Calculated properties

When cubic AlP is calculated with DFT (PBEsol), the electron effective mass m* is 0.32 m₀.